Calculated properties

[evGW0] CsTaS3 (space group Cmc21): theoretical band gap = 1.73 eV
[r2SCAN] GaCu3Ca4 (space group Pmc21): energy of formation = -0.20 eV per atom
[r2SCAN] ThLa22SrOTe47 (space group P1): bulk modulus = 47 GPa
[G₀W₀@r²SCAN] Mo2WTa2O14 (space group C2/m): theoretical band gap by G0W0 = 3.56 eV
[r²SCAN+D4] orthorhombic GeS (space group Pnma): net moment = 0.00 μB per atom
[HSE06] Mg2Si2AsP3 (space group C2): theoretical band gap = 1.93 eV
[r2SCAN] NaBaPd (space group Pnma), (102) surface: surface energy = 0.43 J/m²
[r2SCAN] Li4NH (space group I41/a): net moment = 0.00 μB per atom
[r²SCAN+rVV10] Na3VSe4 (space group P21/c): density = 3.58 g/cm³, energy above competing phases = -17 meV/atom, cohesive energy = 3.48 eV/atom
[r²SCAN+rVV10] NaGeSi2As3 (space group P63/m): shear modulus = 8 GPa, Young's modulus = 22 GPa
[r²SCAN+rVV10] RhPt2 (space group Immm), (013) surface: work function = 5.49 eV
[r2SCAN] UTh2Sm2O10 (space group R-3m): volume = 13.9 Å³ per atom
[r2SCAN] Ir3Si2(10-11) surface (space group P-3m1): work function = 4.86 eV
[r²SCAN+rVV10] Cs2Ag (space group P-3m1): density = 2.91 g/cm³, energy above competing phases = 142 meV/atom, cohesive energy = 1.43 eV/atom, states at Fermi level = 0.70 per eV per atom
[HSE06] Al2Na3H9 (space group P63/m): theoretical least direct gap = 4.01 eV
[the study of a defect (r²SCAN, against HSE06's band edges)] Mg2Zr5O12 (space group P1), O vacancy: mid-gap formation energy of an O vacancy at the oxygen-poor limit = -1.36 eV
[a learned potential, on a structure that the potential relaxed and DFT didn't] Pt2Nb9Ti4ScB16 (space group Pmmm): volume by a learned potential, on a structure that it relaxed and DFT didn't = 10.91 Å³ per atom, formation energy by a learned potential, on a structure that it relaxed and DFT didn't = -0.899 eV per atom, energy above rivals by a learned potential, on a structure that it relaxed and DFT didn't = 45 meV per atom
[r2SCAN] ZnIr (space group C2/m), nonmagnetic calculation: density = 15.40 g/cm³, cohesive energy = 4.51 eV/atom, states at Fermi level = 0.258 per eV per atom
[r²SCAN+rVV10] Ba8Si2Te7 (space group P2/c): net moment = 0.00 μB per atom
[r2SCAN] TiCr2 (space group P4/nmm), (001) surface: surface energy = 1.48 J/m²
[r2SCAN] Mg35Se (space group P3m1): density = 1.91 g/cm³, energy above competing phases = 63 meV/atom, cohesive energy = 1.75 eV/atom, states at Fermi level = 0.41 per eV per atom
[HSE06] Zr2O2SeS (space group P4/nmm): theoretical least direct gap = 1.67 eV
[r2SCAN] Ba3MoO6 (space group P21/c): volume = 16.9 Å³ per atom
[PBEsol] PdAl3 (space group Cmcm), (130) surface: surface energy = 1.16 J/m²
[r2SCAN] Be2GeSiN4 (space group I-4): density = 4.13 g/cm³, energy above competing phases = 7 meV/atom, cohesive energy = 5.47 eV/atom
[r²SCAN+D4] Sc2HfC2Bi2 (space group R-3m): energy of formation = -0.74 eV per atom
[r2SCAN] Mo5Si3C (space group P63/mcm): net moment = 0.00 μB per atom
[r2SCAN] AlMgCu2LiTe4 (space group Pnma): volume = 25.8 Å³ per atom
[r²SCAN+rVV10] Sn8In2Ir5K3 (space group P-3m1), nonmagnetic calculation: volume = 28.4 Å³ per atom
[r²SCAN+rVV10] Hg2CuCsSi2Te6 (space group P-1): energy of formation = -0.31 eV per atom
[derived from HSE06, and from the study of self-trapping (r²SCAN+rVV10, with the carrier's self-interaction removed), with any spin-orbit correction] natroxalate (Na2C2O4): theoretical band gap, with any spin-orbit shift, less the depth of the self-trapped hole's level = 1.72 eV
[r2SCAN] AlFe2B2 (space group I41/amd): energy of the cheapest swap of two unlike atoms = 1.93 eV